| crystal | space group | functional | minimum optical phonon frequency ω_min at the Γ point (imaginary modes negative) [cm-1] |
|---|---|---|---|
| TaAl2 | I4/mmm | DFT-PBEsol | 160.6 |